According to r2SCAN meta-GGA, a Zn atom (neighbours O at 1.91, 2.00, 2.07 and 2.41 Å; H at 1.65 Å; nearest metal Zn at 2.86 Å; 1.65 Å from the defect) at an O vacancy holding one H (charge -1; as H on metal; the missing O was bonded to 4 Zn; nearest metals Zn at 1.3 Å, Zn at 1.7 Å, Zn at 1.7 Å, Zn at 2.8 Å and In at 3.3 Å) in amorphous In-Zn oxide (In:Zn = 1:3) (remark: not checked against measurements; a learned potential made the glass; it may ionize in a larger cell; metals trap two of the electrons, and in HSE06 such forms are almost never as stable as charge +1; includes a lasting rearrangement of the glass; without the cell's charged background, about 0.2 eV higher per unit of positive charge; with the core hole its sign may differ) has an initial-state Zn 1s binding-energy shift (relative to its element's mean in the defect-free film) of 0.12 eV and an initial-state Zn 1s binding-energy shift (relative to the same atom without the defect) of 0.49 eV.
According to r2SCAN meta-GGA, the 96 O atoms in non-crystalline InGaZnO4 formed by cooling at 3 kelvin per picosecond (defect-free, quenched sample 3) (remark: such values missed their lab check; a learned potential made the glass) has a mean size of the quadrupole coupling C_Q of ¹⁷O (over all) of 3.66 MHz, a mean size of the quadrupole coupling C_Q of ¹⁷O (over the 44 bonded to 3 metals) of 4.64 MHz and a mean size of the quadrupole coupling C_Q of ¹⁷O (over the 52 bonded to 4 metals) of 2.83 MHz.
According to HISS, interstitial C in monoclinic HfO2 [P21/c] (net spin 0 μB at charge +4 and 1 μB at charge +3, in a metastable form at charge +3) (remark: one charge is never the lowest (negative U); the host also self-traps holes; such values missed their lab check) has a vertical emission energy if radiative (hole capture at charge +3) of 3.85 eV and a vertical photoionization energy (hole release from charge +4) of 6.30 eV.
At the TASK level, an As dangling bond (backed by one Al, one Ga and one In) with added OH near the interface of Al2O3 on As-terminated In0.5Ga0.5As(001) (0.8 Å into the In0.5Ga0.5As from interface 2, the lower As-terminated (001) face of In0.5Ga0.5As against Al2O3) (remark: one site in one model; shallow levels aren't counted; a lower structure may be missing; the passivant doesn't stay bonded at the defect; the defect moves or rebonds away from this site) shows a stable charge with the Fermi level at the VBM of In0.5Ga0.5As of -1 e and a stable charge with the Fermi level at the CBM of In0.5Ga0.5As of -2 e.
At the DFT (PBEsol) level, O at the asymmetric 52.2° grain boundary (3 -4 0)/(2 -11 10) (Σ75) in fcc Cu (lowest arrangement found, 4.17 solute atoms per nm²) (remark: not checked against measurements; the solute changed the boundary's structure) shows a segregation energy from its most stable site in bulk Cu (negative if bound) (mean per solute atom) of -1.32 eV.
According to transition-state theory on ωB97M-V//r²SCAN+rVV10, the reaction [C2H3O2]* + Hf(NMe2)4 → NMe2* + [C2H3O2]Hf(NMe2)3 (Hf(NMe2)4 = tetrakis(dimethylamido)hafnium) at a full inhibitor layer of acetic acid (bound by AcOH + OH* → C2H3O2* + H2O; 3.4 per nm²) on amorphous SiO2 film surface with an areal OH density of 4.1/nm² (1.45 nm² cell, gas at 10 Pa) (remark: not checked against measurements; from a constrained structure, not a true saddle; one patch of a glass that a learned potential made; the slab has a lower form; with estimated vibrations) has a log10 of the net rate per site in s⁻¹, ignoring competing reactions (150 °C) of 4.1, a log10 of the net rate per site in s⁻¹, ignoring competing reactions (250 °C) of 4.0 and a log10 of the net rate per site in s⁻¹, ignoring competing reactions (350 °C) of 3.1.
At the r²SCAN+rVV10 level, the etch step *MoOF + *F → MoOF2(g) (the Mo is an adatom, and takes F from the terrace) on Mo(110) with 3.6 F/nm² on the terrace (1.12 nm² cell) (remark: not checked against measurements) shows a reaction energy (to the adsorbed products, before desorption) of 0.80 eV and a reaction energy (to the adsorbed product in its lowest form found) of 0.58 eV.
According to RPA+rSE@PBEsol//r²SCAN+rVV10, SiMe3Cl adsorbed on bare monoclinic ZrO2(-111) (coverage 0.75 per nm², intact) (remark: not checked against measurements; at best metastable, as a reacted form is lower in r2SCAN+rVV10) has an adsorption energy (negative if bound) of -0.85 eV.
According to r²SCAN-D4//ωB97X-D3(BJ), the gas-phase dissociative electron attachment e⁻ + WCl5(OiPr) → WCl4(OiPr) + Cl⁻ (remark: not checked against measurements) has a thermochemical threshold energy at 0 K of -0.93 eV.
According to DFT-LDA, monoclinic (P21/c) Hf0.5Zr0.5O2 with Y on 6.25% of the cation sites, Ga on 6.25% of the cation sites and compensating vacancies on 3.12% of the O sites (stress-free, one quasi-random Hf14Zr14Y2Ga2O62 cell) has a mean static permittivity (at fixed strain) of 18.7, a lowest principal static permittivity (at fixed strain) of 15.8, a middle principal static permittivity (at fixed strain) of 20.0 and a highest principal static permittivity (at fixed strain) of 20.3.
At the HSE06 + a hydrogenic model with r²SCAN's band mass level, substitutional F on the N site in Ta3N5 [Cmcm, no. 63] (on the 8f site with 3 Ta neighbours at a mean 2.01 Å) shows a transition level above valence band (+2/+1) of 2.26 eV, a transition level below conduction band (+2/+1) of 0.01 eV, a transition level above valence band (+1/0) of 2.27 eV and a transition level below conduction band (+1/0) of 0.00 eV.
At the ωB97X-D3(BJ) level, gaseous Lu(OH)3⁻ (doublet, anion of: trihydroxolutetium) shows a zero-point energy of 0.944 eV, a lowest harmonic wavenumber of 104 cm-1 and a highest harmonic wavenumber of 4000 cm-1.
According to optB88-vdW//rev-vdW-DF2, loss of one Cl atom from adsorbed SiClI to the surface, forming SiI* and Cl*, on Si-terminated TaSi2(10-12) (remark: not checked against measurements) has a reaction energy (each species adsorbed separately) of -0.70 eV.
According to r2SCAN meta-GGA, a complex of a substitutional Bi atom and a Si self-interstitial in diamond cubic Si (charge +1, Cs symmetry, atom: the defect's Si, with 6 Si and 1 Bi as neighbours) has an on-site force constant (stiffest axis, with all other atoms held) of 10.7 eV/Å², an on-site force constant (middle axis, with all other atoms held) of 7.44 eV/Å² and an on-site force constant (softest axis, with all other atoms held) of 6.09 eV/Å².
At the RPBE level, a single Co adatom on TiN(111), with a full layer of O in the places of the next N (remark: the same calculation in r2SCAN+rVV10 missed its lab check on metal adatoms; an idealized termination) shows an adsorption energy from the free atom (negative if bound) of -2.074 eV.
At the rev-vdW-DF2 level, HCHO on the mixed cobalt/silicon-terminated CoSi2 (110) surface shows a zero-point energy change on adsorption of 0.1 eV, a net Bader charge on the adsorbate of -1.37 e, a work function change on adsorption (one adsorbate per 1.21 nm²) of -0.07 eV and a highest harmonic wavenumber of the adsorbate of 2955 cm-1.
At the HSE06 on r²SCAN geometries level, a Ga atom (bonded to 5 O; 3.46 Å from the defect) at interstitial H (charge -1; as a hydroxyl; nearest metals Ga at 2.3 Å, Zn at 2.4 Å, Ga at 2.7 Å, Ga at 2.8 Å and Zn at 2.9 Å) in amorphous GaZnO_x (Ga/Zn = 1/2) (remark: such values missed their lab check; a learned potential made the glass; metals trap two of the electrons, and in HSE06 such forms are almost never as stable as charge +1) shows a quadrupole coupling C_Q of ⁷¹Ga of -10.1 MHz.
At the DD-r²SCAN level, Sb on Ga's site in wurtzite GaN [P63mc] (in its lowest form at each charge) (remark: not checked against measurements) shows a relaxation volume (charge +1, Fermi level at the valence band top) of 9.3 Å³, a relaxation volume (charge +1, Fermi level at the conduction band bottom) of 15.3 Å³, a slope of the formation energy with tensile biaxial strain in the (001) plane (charge +1, Fermi level at the valence band top) of -188 meV/% and a slope of the formation energy with tensile strain under uniaxial stress along [100] (charge +1, Fermi level at the valence band top) of -63 meV/%.
At the ωB97M-V//ωB97X-D3(BJ) level, gaseous MoCl(CO)3 (name: tricarbonylchloromolybdenum) shows a Mo 4d share of the orbital emptied by vertical ionization of 48 %, a O 2p share of the orbital emptied by vertical ionization of 20 %, a C 2p share of the orbital emptied by vertical ionization of 14 %, a Cl 3p share of the orbital emptied by vertical ionization of 10 %, a Mo 5s share of the orbital emptied by vertical ionization of 5 % and a root-mean-square radius of the orbital emptied by vertical ionization of 1.9 Å.
According to harmonic transition-state theory on r²SCAN+rVV10//rev-vdW-DF2, the reaction SiI2N(C(CH3)(NCH3))(CH3)* → Me-amd* + SiI2* on Ni-terminated δ-Ni2Si(100) (axes b < a < c) (Me-amd: N,N'-dimethylacetamidinate) (remark: the same calculation in rev-vdW-DF2 missed its lab check on barriers; a bond is so stretched that an adsorbate may be little more than its pieces; the barrier may be too low, as DFT didn't follow the whole path) has a log10 of the backward rate constant in s⁻¹ (300 °C, per site at unit coverages) of 5.8.
According to r²SCAN+rVV10, the reaction C5H7O2* + H2O → Hacac + OH* at a full inhibitor layer of acetylacetone (enol) (bound by Hacac + OH* → C5H7O2* + H2O; 3.1 per nm²) on amorphous Ta2O5 film surface with an areal OH density of 4.7/nm² (1.27 nm² cell) (remark: one patch of a glass that a learned potential made; the slab has a lower form; the top comes before the co-reactant splits) has a Bader charge of the reacting H atom at the transition state of 0.66 e.
At the transition-state theory on ωB97M-V//r²SCAN+rVV10 level, the reaction N-H* + Ru(tmm)(CO)3 → N-Ru(CO)3(tmm·H)* (Ru(tmm)(CO)3 = tricarbonyl(trimethylenemethane)ruthenium) at a full inhibitor layer of butyltrihydroxysilane (bound by Si(nBu)(OH)3 + NH2* → SiC4H11O3* + NH3; 3.4 per nm²), less one molecule per cell, on amorphous Si3N4 with 4.3 NH2 and 4.3 NH per nm² (1.16 nm² cell, gas at 10 Pa) (remark: not checked against measurements; its edge-sharing tetrahedra may be unusually reactive; one patch of a glass that a learned potential made; the reference layer relaxed to a lower form; the slab has a lower form; with estimated vibrations) shows a log10 of the rate constant of the reaction from the adsorbed state in s⁻¹ (250 °C) of -7.0.
At the RPBE//PBE0-D3(BJ) level, the gas-phase reaction CH3N(CH3)CHCHN(CH3)CH3 → CH3N(CH3)CCH + HN(CH3)2 (remark: not checked against measurements) shows a reaction enthalpy at 298 K of 126.3 kJ/mol.
At the LDA on r²SCAN geometries level, slip by 1/6[11-2] on (111) in GaSb [F-43m] (in the glide set, under 2% tensile biaxial strain in the plane) (remark: not checked against measurements) shows a unstable stacking fault energy (relaxed only along the normal) of 1029 mJ/m² and a fault energy after the whole slip (relaxed only along the normal) of 60.6 mJ/m².
At the r2SCAN meta-GGA level, an O atom (bonded to 2 In and 2 Zn; 3.19 Å from the defect) at an O vacancy holding two H (charge 0; as two H on metals; the missing O was bonded to 3 In; nearest metals In at 2.0 Å, In at 2.3 Å, In at 2.8 Å, Zn at 3.5 Å and Zn at 3.6 Å) in amorphous InZnO_x (In/Zn = 1/5) (remark: such values missed their lab check; a learned potential made the glass) shows a quadrupole coupling C_Q of ¹⁷O of 1.74 MHz and a field-gradient asymmetry η of 0.77.
At the harmonic transition-state theory on optB88-vdW//rev-vdW-DF2 level, the surface reaction SiF3N(CH3)2_ads → N(CH3)2_ads + SiF3_ads on NbSi2(10-12), Si termination (remark: the same calculation in rev-vdW-DF2 missed its lab check on barriers; DFT didn't follow the whole path) shows a log10 of the forward rate constant in s⁻¹ (200 °C) of 5.1, a log10 of the forward rate constant in s⁻¹ (300 °C) of 6.2, a log10 of the forward rate constant in s⁻¹ (400 °C) of 7.0, a log10 of the backward rate constant in s⁻¹ (300 °C, per site at unit coverages) of 1.0 and a log10 of the reaction probability per collision from the gas (300 °C) of -5.8.
According to RPBE, a regular Hf-O bond near the interface of orthorhombic Hf0.5Zr0.5O2(100) on amorphous SiO2 (0.2 Å into the orthorhombic Hf0.5Zr0.5O2 from interface 1, total charge 0, reaction: among the atoms of Hf-O + H2O, a step that breaks Hf-O, O-Si and O-H and forms O-H) (remark: one path at one site in one model; not checked against measurements) has a reaction energy (final less initial state) of 0.12 eV.
At the rev-vdW-DF2 level, loss of one H atom from adsorbed N(CH3)3 to the surface, forming CH3N(CH2)CH3* and H*, on Al-terminated Al3Ta(110) (remark: this method missed its lab check) shows an activation barrier from the adsorbed reactant of 1.51 eV and an energy of the transition state relative to the gas-phase reactant of 0.42 eV.
According to HSE06 on r²SCAN geometries, an O atom (bonded to 1 Ga and 2 Zn at 1.79 to 1.95 Å) in amorphous oxide with a metal composition of In:Ga:Zn = 1:1:4 (defect-free, quenched sample 4) (remark: such values missed their lab check; a learned potential made the glass; the sign means little, as η is near 1) has a quadrupole coupling C_Q of ¹⁷O of 3.96 MHz.
According to PBEsol + Boltzmann transport with a constant relaxation time, SrPdIn2 [Cmcm, no. 63] (r2SCAN structure, axes a < c < b) (remark: the same calculation in r2SCAN missed its lab check on Hall coefficients for a constant mean free path) has an ordinary weak-field Hall coefficient at 295 K (negative if electron-like) (field along a) of -0.142 ×10⁻¹⁰ m³/C, an ordinary weak-field Hall coefficient at 295 K (negative if electron-like) (field along b) of 4.42 ×10⁻¹⁰ m³/C, an ordinary weak-field Hall coefficient at 295 K (negative if electron-like) (field along c) of 1.36 ×10⁻¹⁰ m³/C and an ordinary weak-field Hall coefficient at 295 K (negative if electron-like) (averaged over directions) of 1.88 ×10⁻¹⁰ m³/C.
According to HSE06 on r²SCAN geometries, an O atom (neighbours Ga at 1.81 Å (which has 4 O), Ga at 1.96 Å (5 O), Ga at 2.07 Å (4 O); 2.69 Å from the defect) at interstitial H (charge -1; as H on metal; nearest metals Ga at 1.5 Å, Ga at 2.9 Å, Ga at 2.9 Å, Ga at 3.0 Å and Ga at 3.3 Å) in am-Ga2O3 (remark: such values missed their lab check; a learned potential made the glass; usually not the lowest form at this charge) has a quadrupole coupling C_Q of ¹⁷O of -6.07 MHz and a field-gradient asymmetry η of 0.81.
According to rev-vdW-DF2, the reaction Ru(CH2CHCHCH2)(PhEt)(g) + 8 H2O(g) → Ru(s) + PhEt(g) + 4 CO2(g) + 11 H2(g) (PhEt: ethylbenzene) (remark: this method missed its lab check, putting depositions too far uphill) has an electronic reaction energy of 2.35 eV, a reaction free energy with each gas at 1 bar (200 °C) of -3.30 eV, a reaction free energy with each gas at 1 bar (300 °C) of -4.08 eV and a reaction free energy with each gas at 1 bar (400 °C) of -4.89 eV.